crystal & symmetry & case & functional & calculated band gap [eV] \\
\hline
Au2GaZr3 & P4/mmm & - & DFT-LDA & 0.00 \\
YZr3Al8 & P3m1 & - & AM05 & 0.00 \\
CaScSe2 & R-3m & keeping the CaYSe2 lattice & HSE12s+SOC & 0.00 \\
Cu2HgIn2Se5 & Cm & - & PBEsol+D3 & 0.00 \\
CsLiI2 & P4/nmm & - & GW (G₀W₀@r²SCAN) & 5.67 \\
HfSiW & Pnma & - & r²SCAN+SOC & 0.00 \\
kesterite-type Cu2GeTe4Zn & - & - & HISS & 1.04 \\
CdSe4SnZn & I-4 & +1% equibiaxial strain in (001) & HSEsol & 1.67 \\
Al2As3In3N2 & R3m & keeping the In3Al2N2P3 lattice & TPSS & 0.00 \\
BiLaO6Sr2 & R-3 & - & DFT-LDA & 2.52 \\
CdMgSe5Zn3 & Imm2 & - & PBEsol+U & 1.32 \\
Pb6CdSe7 & I4/mmm & -0.5% biaxial strain in the (110) plane & HSE & 0.91 \\
Cl4HgPbTl2 & C2/m & - & HSE & 2.46 \\
CuLi5O4 & C2/m & - & HSE & 2.67 \\
Au2CrIr & P4/mmm & - & HSE & 0.00 \\
NiAlSb & F-43m & - & LDA (VWN) & 0.00 \\